First-principles data

orthorhombic CsPbBr3 (Pnma), +2.4% biaxial strain in the (001) plane by DFT (PBE) → total energy per atom referenced to zero strain 2.924 meV atom⁻¹, mean in-plane stress σ∥ (positive = tensile) 0.460 GPa
Li3PS4 (lithium tetrathiophosphate) (I-42m, #121), +2% strain along [110], no Poisson relaxation by RPBE+D3 → total energy per atom referenced to zero strain 0.882 meV atom⁻¹, uniaxial normal stress (compression negative) 0.984 GPa